We ran r²SCAN on NaSbTeO6 (space group Imma) and found that its volume is 14.6 Å³/atom.